Calculated properties

crystal; space group; case; theory; remark; result
Ca2AgCd; Fm-3m, #225; -; HSE12s; -; K_0 32 GPa
LaLiSTe; R-3m, #166; under biaxial strain of -0.75% in the (10-10) plane; DFT (r2SCAN); -; theoretical band gap 2.39 eV
Sc4ZnCd3Sn4; Imm2, #44; -; DFT (r2SCAN); doubtful: it relaxed to a cell whose proportions differ from the given one's by over 8%; "D(E) averaged from about 0.4 eV below to about 0.4 eV above E_F 0.416 states/eV per atom; max. Γ phonon freq. (computed cell) 222.8 1/cm; ΔE_mix vs. P63/mmc ScZnSn and P63/mmc ScCdSn 3.126 meV per atom"
In3GaAl2As6; P3m1; -; hybrid DFT (HSE06); -; theoretical direct band gap 0.777 eV
LiAg3I4; I-42m, #121; -; PET-OMAD-S (machine-learned potential); -; formation energy per atom -0.56 eV atom⁻¹
TiTe2 (titanium(IV) telluride); Fd-3m, #227; -; BLYP; -; lowest ω_opt(Γ) (< 0 if imaginary) -36.77 1/cm
CaCu2Al; P6_3/mmc, #194; -; PET-OMat-S (machine-learned potential); -; "C44 17.69 GPa; Voigt-Reuss-Hill Poisson ratio ν_VRH 0.248; polycrystalline P-wave velocity 4.700 km/s; polycrystalline transverse sound velocity 2.719 km/s; Debye temperature from elastic constants 334.4 K"
TlInS; Cmcm, #63; (001) in-plane biaxial strain of -2.4%, no out-of-plane cell relaxation; PET-OMAD-S (machine-learned potential); -; lowest ω_opt(Γ) (< 0 if imaginary) 16.58 1/cm
In2Al3N4As; R3m; -; hybrid DFT (HSE06); -; average volume per atom 14.4 Å³/atom
Sc4As3S; Cmmm, #65; under biaxial strain of -2% in the (001) plane; PET-MAD-S 1.6 (machine-learned potential); -; average volume per atom 19.3 Å³/atom
Mg2Zn3CdSe4Te2; Cm, #8; -; PET-OMAD-S (machine-learned potential); -; "G_H 17.65 GPa; isotropic Young's modulus in the Voigt–Reuss–Hill (VRH) scheme 47.20 GPa; max. Γ phonon freq. (computed cell) 310.9 1/cm; ΔE_mix vs. P3m1 MgZn2Se2Te and P3m1 MgCd2Se2Te 1.920 meV per atom; Voigt-Reuss-Hill Poisson ratio ν_VRH 0.337; polycrystalline P-wave velocity 3.853 km/s"
Cs2TlInBr4; P2/m; -; r2SCAN+SOC; -; formation energy per atom -1.49 eV atom⁻¹
In2Al3P5; Imm2; -; DFT-PBEsol; -; K_0 79 GPa
Sn3TeSe5; R3; +0.75% biaxial strain in the (0001) plane; hybrid DFT (HSE06); -; theoretical band gap 0.89 eV
AlAsO4 (aluminum orthoarsenate); Cmcm, #63; -; DFT (LDA); -; electron effective mass m* 0.39 m_e
Mo2Al3; P4/m, #83; -; PET-MAD-S 1.6 (machine-learned potential); -; "C44 129.4 GPa; Voigt-Reuss-Hill Poisson ratio ν_VRH 0.264; polycrystalline P-wave velocity 6.746 km/s; polycrystalline transverse sound velocity 3.822 km/s; Debye temperature from elastic constants 512.0 K"
CaRhNiSi2; I-4m2, #119; -; DFT (LDA); -; theoretical band gap 0.00 eV
B4N2PAs; P3m1, #156; P = 3 GPa; hybrid DFT (HSE06); -; average volume per atom 9.0 Å³/atom
WMnNiAl; F-43m, #216; shear strain of +1.5% between the [001] and [110] directions; PET-OMat-S (machine-learned potential); -; "energy relative to the unstrained structure 0.930 meV per atom; shear component of the stress tensor 1.549 GPa"
La2Pt; I4/mcm, #140; -; HSEsol; -; "D(E) averaged from about 0.2 eV below to about 0.2 eV above E_F 0.890 states/eV per atom; G_H 15.56 GPa; isotropic Young's modulus in the Voigt–Reuss–Hill (VRH) scheme 42.97 GPa; C11 99.54 GPa; C12 59.18 GPa; C13 42.94 GPa"
Sn2Ge2STe3; R3m, #160; -; DFT-PBEsol; -; formation energy per atom -0.22 eV atom⁻¹
In2SnTe5; P1; -; DFT-PBEsol; doubtful; ε_s 26.9
MgZn4SSe4; I-4m2, #119; uniaxial strain ∥ [001]: +2%; hybrid DFT (HSE06); -; lowest ω_opt(Γ) (< 0 if imaginary) 49.50 1/cm
KHSe; R3m, #160; -; r2SCANh; -; theoretical band gap 3.89 eV
Ca2Fe3CoSi2P2; C2, #5; -; MACE-MPA-0 (machine-learned potential); -; K_0 106 GPa
CsRb2BiF6; R3; -; SevenNet-0 (machine-learned potential); -; "C44 11.47 GPa; Voigt-Reuss-Hill Poisson ratio ν_VRH 0.319; polycrystalline P-wave velocity 2.932 km/s; polycrystalline transverse sound velocity 1.511 km/s; Debye temperature from elastic constants 175.1 K"
BaZnSn; P6_3/mmc, #194; -; DFT (r2SCAN); doubtful; "phonon contribution to the basal-plane electrical resistivity at 300 K 58.44 μΩ-cm; phonon resistivity ρ_ph parallel to c at T = 300 K 200.1 μΩ-cm; dimensionless electron–phonon coupling λ_el-ph 0.131; electron mean free path at 300 K 13.55 nm"
NaRbAu2; P4/mmm, #123; -; DFT-PBEsol; -; "D(E) averaged from about 0.2 eV below to about 0.2 eV above E_F 0.133 states/eV per atom; G_H 10.34 GPa; isotropic Young's modulus in the Voigt–Reuss–Hill (VRH) scheme 26.93 GPa; C11 25.74 GPa; C12 20.61 GPa; C13 16.02 GPa"
KZnAs; P4/nmm, #129; -; hybrid DFT (HSE06); -; formation energy per atom -0.53 eV atom⁻¹
MgPdAgIn; F-43m; -; DFT (r2SCAN); -; bulk resistivity at room temperature 6.2 μΩ-cm
BaAu2Ni; R-3m, #166; -; DFT (LDA); -; "D(E) averaged from about 0.2 eV below to about 0.2 eV above E_F 0.670 states/eV per atom; avg. Fermi velocity v_F 4.084 10⁵ m/s"
MgAg2SiTe4; I-4; -; PET-OMat-S (machine-learned potential); -; K_0 39 GPa